DFT results

transition-state theory on HSE06-D3(BJ)//r2SCAN+rVV10 run on amorphous SiO2 with 4.1 OH per 100 Å² of surface, reaction O-H* + Hf(NMe2)4 → O-Hf(NMe2)3* + HNMe2 (Hf(NMe2)4 = tetrakis(dimethylamido)hafnium) at a full inhibitor layer of butyl(dimethylamino)dimethylsilane (bound by SiMe2(nBu)(NMe2) + H* → SiC6H15* + C2H7N; 2.1 per nm²), less one molecule per cell,, cell footprint 1.45 nm², gas pressure set to 10 Pa (remark: not checked against measurements; from a constrained structure, not a true saddle; one patch of a glass that a learned potential made; the slab has a lower form; with estimated vibrations) finished: Arrhenius activation energy Ea with the adsorbed state as initial state, T = 250 °C = 0.17 eV, lg(k/s⁻¹) for the reaction starting from the adsorbed state, 250 °C = 8.2, common logarithm of the rate coefficient for the reverse process (per second) at 250 °C = 3.1, log10 of the reaction probability per impingement at T = 250 °C = -0.5